DFT results

Compound	System	Method	Remark	Binding energy of the Ir 4f7/2 photoemission line (zero at the Fermi level, calibrated using one measured line) [eV]	Ir 4f7/2 relative binding energy (substrate line set to zero) [eV]
adsorbate-free Ir(111)	surface Ir atom (bonded to 9 Ir, and to O of the adsorbate; 0.1 Å above the adsorbate-free surface's top heavy atom; one of 2 alike) beside the adsorbed product of the step H2O → OH* + H* (H2O dissociates at a bond to H), adsorbed at a surface density of 0.98 × 10¹⁴ per cm²	RPBE ΔSCF on r2SCAN+rVV10 geometries	the product may have lower forms	60.59	-0.21